Simulation summary

With HSE06, we obtain for Cu2Ga2TeS3 (C2) a median energy of optical excitations of 5.943 eV.
Calculations on Ca9TeSe2C9 (P-62m) with HSE06 yield a median energy of optical excitations of 6.159 eV.
Calculations on ST12 Si with r2SCAN+rVV10 yield a median energy of optical excitations of 3.269 eV.
With GW (G₀W₀@HSE06), we obtain for BaSrIn4O8 (Pm) a median energy of optical excitations of 10.43 eV.
With mBEEF, we obtain for the sodium cadmium indium sulfide NaCd2InS4 (I-42m) a median energy of optical excitations of 6.606 eV.
Calculations on Ag2GeS3 (Cmc21) with SCAN yield a median energy of optical excitations of 5.054 eV.
With rSCAN, we obtain for Pb2SeTe (I41/amd) a median energy of optical excitations of 2.469 eV.
With DD-r2SCANH, we obtain for Zn3AsPO8 (P1) a median energy of optical excitations of 14.61 eV.
Calculations on Mg2AgGaSe2S2 (Fmm2) with RS-DDH yield a median energy of optical excitations of 7.303 eV.
Calculations on the zinc telluride ZnTe (C222) with LDA yield a median energy of optical excitations of 3.393 eV.
Calculations on Mg4ZnSSe4 (P1) with HSE06 yield a median energy of optical excitations of 7.322 eV.
Calculations on CuAlBr4 (C2) with evGW0@r2SCAN yield a median energy of optical excitations of 10.12 eV.
With HSE06, we obtain for AgLiCdSiSe4 (I-4) a median energy of optical excitations of 6.506 eV.
Calculations on MgP4 (P21/c) with HSE06 yield a median energy of optical excitations of 5.625 eV.
Calculations on Mg4TeSe3 (Pm-3m) with HSE06+BSE yield a median energy of optical excitations of 5.033 eV.
With r²SCAN, we obtain for ZnCd4Se2S3 (C2) a median energy of optical excitations of 5.883 eV and an excess enthalpy over a mechanical mixture of I-4 ZnCd4Se5 and I-4 ZnCd4S5 of 3.633 meV per atom.
With PBEsol, we obtain for Cu2ZnTiS4 (Pmn21) a median energy of optical excitations of 2.743 eV.
With MS1, we obtain for the cesium sodium copper oxide CsNa2CuO2 (Fmmm) a median energy of optical excitations of 6.165 eV.
With PBEsol, we obtain for M'-YTaO4 a median energy of optical excitations of 8.474 eV.
Calculations on FeSi-type OsSi (P213) with WC yield a median energy of optical excitations of 2.984 eV.
With r²SCAN, we obtain for the sodium lithium tin oxide Na2Li2SnO4 (P-1) a median energy of optical excitations of 9.236 eV.
Calculations on Lu4Sn3GeO14 (R-3m) with HSE06 yield a median energy of optical excitations of 11.00 eV.
Calculations on CdAl4SbAs3Se (Pm) with B1WC yield a median energy of optical excitations of 5.046 eV.
Calculations on CoRhAs2P2 (Pc) with r2SCAN0 yield a median energy of optical excitations of 4.508 eV.
With r²SCAN, we obtain for Ag4SnSiS2Te4 (Cm) a median energy of optical excitations of 3.214 eV and an excess enthalpy over a mechanical mixture of Cmc21 Ag2SnSTe2 and Cmc21 Ag2SiSTe2 of -4.880 meV per atom.
With r²SCAN, we obtain for Sc2Ge2O7 (Fd-3m) a median energy of optical excitations of 8.696 eV.
Calculations on Cd4S3Se (Cm) with HSE06 yield a median energy of optical excitations of 6.788 eV.
Calculations on HfZrSi2O8 (I-4m2) with r²SCAN yield a median energy of optical excitations of 10.40 eV.
With mBJ, we obtain for Zn2AlInN2O2 (Pc) a median energy of optical excitations of 9.101 eV.
Calculations on In2Ga3BAs6 (Pm) with HSE06 yield a median energy of optical excitations of 4.561 eV.
Calculations on the scandium tantalum niobium oxide Sc4Ta3NbO16 (C2) with r²SCAN yield a median energy of optical excitations of 7.813 eV and an excess enthalpy over a mechanical mixture of Pnc2 ScTaO4 and Pnc2 ScNbO4 of 0.485 meV per atom.
With MS1, we obtain for rocksalt MgSe a median energy of optical excitations of 6.316 eV.